First-principles data

compound	space group	functional	magnetic moment [μB/atom]
Gd5CuSb3	P63/mcm	DFT (PBE)	4.2